Simulation summary

compound, symmetry, system, theory, remark, density of states within about 0.2 eV of the Fermi energy [states/eV per atom]
MgYAu4Zn2(11-20) surface, "R-3m, rhombohedral", 11.2 Å thick film, BEEF-vdW, doubtful, 0.492